At the TASK level, MgAl2Se4 in Fd-3m shows a mh* (harmonic average over directions) of 0.680 m_e.
According to rVV10, TaMn3S8 in R-3m (remark: doubtful: the cell and its end members may not have kept one structure) has an alloy formation enthalpy from the R-3m parent compounds MnS2 and TaS2 of 2.031 meV per atom.
According to DFT-LDA, Mg3SeTe2 in I-4m2 (remark: without LO-TO splitting) has a maximum zone-center phonon frequency (no LO-TO splitting) of 310 cm^-1.
At the GGA-PBEsol level, Ga3Al2N2Sb3 in R3m shows a calculated VBM–CBM gap of 0.00 eV.
According to GGA-PBEsol, InAl2NP2 in Cm has a formation energy per atom of -0.48 eV atom⁻¹.
At the rSCAN level, ZnZrRuRh in F-43m shows a cell volume per atom of 15.3 A^3/atom.
According to Stillinger-Weber (force field), Cd4ZnS4Se in R3m (+3.6% biaxial strain parallel to (0001)) has a ΔE vs. the undeformed cell of 26.08 meV per atom and an average in-plane stress (tensile positive) of 4.543 GPa.
According to DD-r2SCANH, zinc bromide in P-3m1 has a calculated VBM–CBM gap of 5.68 eV.
According to GGA-PBEsol, In3SbTe2 in Immm (at 1 GPa) has a cell volume per atom of 28.0 A^3/atom.
According to HSE12, La2NiO2 in I4/mmm (in the La2NiN2 lattice) (remark: without LO-TO splitting) has a maximum zone-center phonon frequency (no LO-TO splitting) of 541 cm^-1.
According to AM05, HgInAsSe in Cm has a calculated VBM–CBM gap of 0.00 eV.
According to GGA-PBEsol, Ga2GeS in R-3m (in the Sc2GeS lattice) (remark: without LO-TO splitting) has a maximum zone-center phonon frequency (no LO-TO splitting) of 176 cm^-1.